With r2SCAN, we obtain for V<sub>O</sub><sup>×</sup> (3-fold site) in BaNiSe<sub>2</sub>O<sub>8</sub> (R-3, #148) (supercell size: 36 atoms, reference: pure elements) an E<sub>f</sub> of 1.10 eV.

Calculations on Ir<sub>Co</sub><sup>×</sup> in ScIrCoB<sub>2</sub> (I-4m2, #119) (supercell size: 25 atoms, reference: pure elements) with r2SCAN yield an E<sub>f</sub> of -0.18 eV.

Calculations on V<sub>I</sub><sup>×</sup> (site 1 of 2) in ordered Ba<sub>0.5</sub>Sr<sub>0.5</sub>TlI<sub>3</sub> (R3, #146) (supercell size: 30 atoms, reference: pure elements) with PBEsol yield an E<sub>f</sub> of 3.39 eV.

With r2SCAN, we obtain for Ge<sub>Sb</sub><sup>×</sup> in Sr<sub>5</sub>Ge<sub>2</sub>Sb (Fmmm, #69) (supercell size: 32 atoms, reference: pure elements) an E<sub>f</sub> of 1.47 eV.